First-principles data

Task: estimate the r2SCAN+rVV10 result for BNH2F2 [Cmc21].
Answer: B 2p PDOS per atom integrated over occupied states 1.0, occupied B 2p band centre relative to the VBM -4.46 eV, N 2p PDOS per atom integrated over occupied states 4.2, occupied N 2p band centre relative to the VBM -3.95 eV, H 1s PDOS per atom integrated over occupied states 0.4 and occupied H 1s band centre relative to the VBM -4.80 eV

Task: estimate the r2SCAN meta-GGA result for RbCuCoSe3 [P2_1/m].
Answer: V_zz(Rb) -4.53 ×10²¹ V/m², η_Q(Rb) 0.97, unsigned quadrupole coupling constant (QCC) of Rb 14.6 MHz, max. NQR freq. (Rb) 8.38 MHz, V_zz(Cu) 3.53 ×10²¹ V/m² and η_Q(Cu) 0.78